Q: What does B2GP-PLYP-D3(BJ)//ωB97X-D3(BJ) give for the O⁻ + RuO(OH)₂⁺ ion-pair channel of gas-phase RuO₂(OH)₂ under electron impact (remark: not checked against measurements; spin-contaminated)?
A: The thermodynamic threshold (T = 0 K) is 12.62 eV.

Q: What does r²SCAN give for an In atom (bonded to 5 O; 3.04 Å from the defect) at interstitial H (charge +1; as a hydroxyl; nearest metals Ga at 2.4 Å, In at 2.5 Å, In at 2.7 Å, In at 2.9 Å and In at 3.0 Å) in InGaZnO₄ (amorphous) (remark: not checked against measurements; a learned potential made the glass; without the cell's charged background, about 0.2 eV higher per unit of positive charge; with the core hole its sign may differ)?
A: The initial-state In 1s core-level binding energy shift relative to the In average in the defect-free film is 0.04 eV and the defect-induced initial-state shift in the In 1s binding energy of the same atom is 0.03 eV.

Task: estimate the HSE06-D3(BJ)//r2SCAN+rVV10 with a ωB97M-V cluster correction result for the reaction CH3* + H* → CH4(g) (recombinative desorption) at the two atoms of one dimer (Ge-CH3 and Ge-H) on (2×1)-reconstructed Si(001) slab with the remaining surface sites capped by Cl atoms (slab area 2.36 nm² per cell) (remark: not checked against measurements).
Answer: ΔE_rxn (to separated products) 1.38 eV, reaction energy (to the adsorbed products, before desorption) 1.11 eV and E_des of the gas-phase product 0.27 eV

Q: What does HSE06-D3(BJ)//r2SCAN+rVV10 give for the reaction O-Mg(C5H5)* + H2O + H2O → O-Mg(OH)* + CpH + H2O (co-reactant's ligand exchange; following O-H* + MgCp2 → O-Mg(C5H5)* + CpH; the grafted Mg is bonded to one O and one OH of the surface) on alpha-cristobalite SiO₂ (101) surface, single silanol coverage 4.9 /nm² (periodic surface cell, 1.63 nm²) (remark: not checked against measurements)?
A: The co-adsorption energy of the two molecules in the initial state, with negative values meaning binding is -1.90 eV, the overall reaction energy, from separated reactants to separated products is -0.03 eV, the reaction energy from separated reactants to adsorbed products, before desorption is -1.60 eV and the total E_des of the two product gases is 1.57 eV.

Task: estimate the optB88-vdW//rev-vdW-DF2 result for the reaction 3 Ir(Me-amd)(CO)2(g) + 10 SiH3Cl(g) → Ir3Si5(s) + 3 CH3CHNCH3(g) + 5 SiCl2(g) + 3 HCN(g) + 6 CO(g) + 33/2 H2(g) (Me-amd: N,N'-dimethylacetamidinate) (remark: this method missed its lab check, putting depositions too far uphill).
Answer: reaction energy from total electronic energies 10.53 eV, Gibbs reaction energy at 200 °C, all gases at 1 bar each -3.64 eV, Gibbs reaction energy at 300 °C, all gases at 1 bar each -6.21 eV and Gibbs reaction energy at 400 °C, all gases at 1 bar each -8.79 eV

Q: What does rev-vdW-DF2 give for the reaction Co(acac)* → Co* + acac* on Co/Si-terminated CoSi(100) (acac: acetylacetonate) (remark: this method missed its lab check; the saddle has no imaginary mode on a rigid slab; the barrier may be too low, as DFT didn't follow the whole path; a much lower path may exist)?
A: The forward barrier Ea,fwd, referenced to the adsorbed reactant is 1.53 eV.

Task: estimate the rev-vdW-DF2//r2SCAN+rVV10 result for the reaction Al(C2H5)2* + F* + Zn(C2H5)2(g) → Al(C2H5)3* + ZnF(C2H5)(g) at a top Al atom (originally bonded to 5 F) on five-coordinate site of α-AlF₃(01-12) (1.92 nm^2 surface supercell) (remark: not checked against measurements; a state may be metastable).
Answer: reaction energy of the ligand's uptake 1.11 eV

Q: What does ωB97X-D3(BJ) give for gaseous IrCp(C2H4)2⁺ (doublet, cation of: (cyclopentadienyl)bis(ethylene)iridium)?
A: The Hirshfeld spin population on each ethylene ligand is 0.12.

Q: What does ωB97M-V/SMD//B3LYP-D4 with 12 explicit outer waters give for the deprotonation of [CrO₂(OH)₂] to [CrO₃(OH)]⁻ and H⁺ in aqueous solution (remark: this method missed its lab check; the method's mean absolute error on like measurements is 1.6 log units; a species often fell apart among outer waters)?
A: The −log₁₀ Ka (T = 25 °C) is -2.1 and the ΔG° of reaction at 25 °C is -12.2 kJ mol⁻¹.

Q: What does HISS give for a •C≡Si3 center with F added close to the SiO₂/4H-SiC{0001} interface of model 3 (0.9 Å deep in 4H-SiC, interface 2, C-face (000-1) 4H-SiC/SiO₂) (remark: one site in one model; the site was built around H, so may be tight; a lower structure may be missing; not checked against measurements)?
A: The passivation energy E_pass vs. F₂ molecules at EF = Ev + Eg/2 of 4H-SiC (exothermic if negative) is -3.36 eV and the passivation reaction energy (negative if exothermic) from HF, releasing 1/2 H2 (Fermi level at mid-gap of 4H-SiC) is -0.32 eV.

Q: What does rev-vdW-DF2 give for Ru(C5H7O2)3 adsorbed on Si-modified Ru(0001) (12.6 Si adatoms per nm²) (1.59 nm² cell, acac: acetylacetonate) (remark: the surface itself rearranges; an adsorbed state may be short-lived; the layer has a lower arrangement that the search missed; the search may have missed a lower arrangement of the layer)?
A: The r_max(C–C), adsorbate-internal bonds is 1.50 Å, the longest Ru–O bond in the adsorbed species is 2.01 Å and the longest C–O bond in the adsorbed species is 1.29 Å.

Task: estimate the r²SCAN result for an O atom (bonded to 1 In and 2 Ga; 2.79 Å from the defect) at an O vacancy holding one H (charge +1; as H on metal; the missing O was bonded to 1 Ga and 2 Zn; nearest metals Ga at 1.8 Å, Zn at 2.0 Å, Zn at 2.5 Å, Zn at 3.5 Å and Zn at 3.7 Å) in a-In–Ga–Zn–O with cation ratio In:Ga:Zn = 1:1:2 (remark: not checked against measurements; a learned potential made the glass; without the cell's charged background, about 0.2 eV higher per unit of positive charge; with the core hole its sign may differ).
Answer: initial-state O 1s core-level binding energy shift relative to the O average in the defect-free film 0.17 eV and defect-induced initial-state shift in the O 1s binding energy of the same atom 0.16 eV

Task: estimate the r²SCAN result for interstitial O in monoclinic ZrO2 [P21/c] (in its lowest form at each charge) (remark: not checked against measurements).
Answer: relaxation volume in charge state -2 with the Fermi level at the valence band maximum 3.6 Å3, ΔV_rel (q = -2, EF = EC) 3.3 Å3, dΔE_f/dε for (001) in-plane biaxial strain (positive in tension), q = -2, εF = 0 at the VBM 23 meV/% and strain derivative of the defect formation energy under uniaxial tension along [100], charge state -2, Fermi level at the VBM -13 meV/%

Task: estimate the r2SCAN+rVV10 result for a C atom (in C5H5Co; bonded to H, 2 C and Co; one of 5 alike) of reacted CoCp(CO)2 (split into C5H5Co (on Ir) and 2 × CO (on Ir)) on pristine iridium (111) substrate (θ = 0.98 nm⁻²) (remark: other products may be lower).
Answer: C–H bond length 1.08 Å, shortest C–C bond 1.42 Å, longest C–C bond length 1.43 Å, C–Co bond length 2.05 Å and vertical distance above the highest heavy atom of the adsorbate-free surface 3.5 Å

Task: estimate the scalar-relativistic CCSD(T) result for a single gas-phase pair of neutral Zn and Y atoms (lowest state identified, atoms colliding head-on, vs. initial relative kinetic energy) (remark: not checked against measurements; less sure, as one determinant describes the pair poorly).
Answer: r_min(E = 1 eV) 2.359 Å and r_min(E = 10 eV) 1.673 Å

Task: estimate the PBE0-D3(BJ)//ωB97X-D3(BJ) result for the gas-phase dissociative electron attachment e⁻ + MoO(OEt) → Mo(OEt)⁻ + O (remark: not checked against measurements).
Answer: thermodynamic threshold (T = 0 K) 6.00 eV

Q: What does r²SCAN give for an O atom (bonded to 4 In; 3.81 Å from the defect) at an O vacancy (charge 0; the missing O was bonded to 2 In and 2 Zn; nearest metals Zn at 1.6 Å, Zn at 1.8 Å, In at 1.9 Å, In at 2.8 Å and Zn at 2.9 Å) in amorphous ternary oxide containing indium and zinc in a mole ratio of 1 to 3 (remark: such values missed their lab check; a learned potential made the glass)?
A: The ¹⁷O NMR quadrupolar coupling parameter C_Q is 3.56 MHz and the asymmetry parameter of the nuclear quadrupole interaction is 0.88.

Q: What does PBEsol (partly with r2SCAN force constants) + T-matrix and Boltzmann transport give for K on Si's site in 3C-SiC [F-43m] (charge +1, 2 unpaired electrons, no free-carrier scattering, 1e20 defects/cm³) (remark: the same calculation in r2SCAN missed its lab check on dopants that give free carriers; the defect's scattering is probably a little low; leaves out scattering by the defect's spin or reorientation)?
A: The mean phonon-defect scattering rate τ⁻¹ at 2 THz from the force-constant perturbation VK alone is 1.7 ns⁻¹, the mean phonon-defect scattering rate τ⁻¹ at 3 THz from the force-constant perturbation VK alone is 33 ns⁻¹, the mean phonon-defect scattering rate τ⁻¹ at 4 THz from the force-constant perturbation VK alone is 160 ns⁻¹, the mean phonon-defect scattering rate τ⁻¹ at 6 THz from the force-constant perturbation VK alone is 120 ns⁻¹, the mean phonon-defect scattering rate τ⁻¹ at 8 THz from the force-constant perturbation VK alone is 140 ns⁻¹ and the mean phonon-defect scattering rate τ⁻¹ at 12 THz from the force-constant perturbation VK alone is 100 ns⁻¹.

Q: What does ωB97M(2) with measured sublimation enthalpies and rev-vdW-DF2's formation energy of the solid give for the reaction 2 Ru(chd)(CO)3(g) + Si3H8(g) → Ru2Si3(s) + 2 C6H6(g) + 6 CO(g) + 6 H2(g) (chd: 1,3-cyclohexadiene) (remark: the same calculation in ωB97M-V missed its lab check)?
A: The ΔH_298K for the reaction is 0.10 eV.

Q: What does r2SCAN-D4//ωB97X-D3(BJ) give for dissociative electron capture by gaseous GeCl₂(NH₂) to give GeCl(NH₂)⁻ and atomic chlorine (remark: not checked against measurements)?
A: The thermodynamic threshold (T = 0 K) is 1.54 eV.

Q: What does r²SCAN give for a Sb_{C} center in C [Fd-3m] (in the q = +1 charge state)?
A: The nearest-neighbor Sb–C distance (4 C atoms) is 1.88 Å and the spring constant along the Sb–C axis for each of the 4 nearest C atoms is 36.1 eV/Å².

Task: estimate the HSE06 on r2SCAN+rVV10 geometries result for Cl-doped 2H-WS₂ (P63/mmc, 6.25% of S sites substituted, 2.3×10²¹ cm⁻³) (layered bulk, periodic dopants (q = 0), undoped r2SCAN+rVV10 cell, w/o SOC) (remark: not checked against measurements).
Answer: energy of the conduction valley at 0.25 of the way from K to H relative to the band edge (undoped host) 0.125 eV

Q: What does HSE06 give for dangling bond on a silicon atom with two Si and one O nearest neighbors, in the vicinity of the HfSiO₄/Si(001) interface (0.6 Å into the Si from interface 2, the lower (001) face of Si against HfSiO4, total charge 0, reaction: Si-H → bare Si + H in a nearby bond) (remark: one path at one site in one model; this method missed its lab check)?
A: The forward barrier height is 2.75 eV.

Q: What does rev-vdW-DF2 give for CH2CCHCCH adsorbed on Al/Ir-terminated IrAl(110) (remark: this method missed its lab check)?
A: The E_ads (negative if bound) is -3.64 eV and the ΔE_form (ref. CH₄(g) and H₂(g)) is 5.73 eV.

Task: estimate the ωB97M-V/SMD//B3LYP-D4 result for the first transition state in the aqueous cleavage of the In-N bond of In(OH)2(H2O)-NHIn(OH)2(H2O) (a cluster model of InN) by HF2⁻ (3 further explicit waters, etchant at 1 mol/L, a path on which the metal first binds the new group; at this point: In-F forms).
Answer: In-N Wiberg bond order (bond to the leaving group) 0.47, IAO partial charge of the central In 1.56 e, IAO atomic charge on the departing N atom -1.01 e and WBI of the forming In–F bond 0.12

Task: estimate the a collision-limit estimate on ωB97M-V//PBE0-D3(BJ) with Lindemann falloff result for the gas-phase reaction Al(N(CH3)2)Cl2 → Al(CH3NCH2)Cl2 + H (remark: not checked against measurements).
Answer: log10 of the upper-bound first-order rate constant (s⁻¹) at 300 °C under 100 Pa of N₂ -16.9

Q: What does PBE0-D3(BJ)//ωB97X-D3(BJ) give for the reaction MoO₂Cl₂(OH₂)(g) + e⁻ → MoO₂Cl₂⁺(g) + H₂O(g) + 2e⁻ (remark: not checked against measurements)?
A: The thermodynamic threshold (T = 0 K) is 11.77 eV.

Q: What does PBEsol ΔSCF on r2SCAN geometries give for the V_{O}–In_{Ga} complex in β-Ga₂O₃ (charge 0, on the O site with 3 Ga at 1.84 to 1.94 Å and the Ga site with 4 O at 1.84 to 1.87 Å, atom: O with 2 Ga at 1.90 to 1.91 Å and 1 In at 2.08 Å, 2.1 Å from the defect) (remark: such values missed their lab check)?
A: The ΔEB(O 1s) relative to the same site in the perfect lattice is -0.66 eV and the O 1s XPS chemical shift vs. the mean of all oxygen sites in the defect-free crystal is -0.88 eV.

Task: estimate the B2GP-PLYP-D3(BJ)//ωB97X-D3(BJ) result for gaseous MoCl4 (name: molybdenum tetrachloride) (remark: not checked against measurements).
Answer: ionisation energy (vertical) 8.69 eV, adiabatic IP 8.61 eV, electron affinity (vertical) 1.83 eV, adiabatic electron affinity 2.66 eV and anion VDE 3.27 eV

Task: estimate the CCSD(T)//ωB97X-D3(BJ) result for the gas-phase dissociative electron attachment e⁻ + ZnMe(O2CH) → ZnMe + O2CH⁻ (remark: not checked against measurements).
Answer: thermodynamic threshold (T = 0 K) 1.35 eV

Task: estimate the rev-vdW-DF2 result for a single C adatom on monolayer WSe2 (remark: the same calculation in r2SCAN+rVV10 missed its lab check on barriers; the adatom is metastable, as it's lower once it enters or rearranges the surface; it may sink or react before it hops).
Answer: adatom migration barrier for hopping in the most favorable direction 2.603 eV

Task: estimate the r²SCAN result for interstitial Mg in amorphous Ru₅₀Ta₅₀ (starting positions at the largest voids, after relaxation, mean over sites) (remark: a learned potential made the glass).
Answer: electrons lost by Mg at its resting site (Bader analysis) 1.55 e, VB(Mg), relaxed site 5.0 Å3, Mg magmom, relaxed site 0.0 Bohr magnetons and relaxed NN distance around Mg 2.51 Å